With r²SCAN, we obtain for Pd<sub>16</sub>Ta<sub>6</sub>Si<sub>7</sub> (Fm-3m) a volume per atom of 14.8 Å3/atom.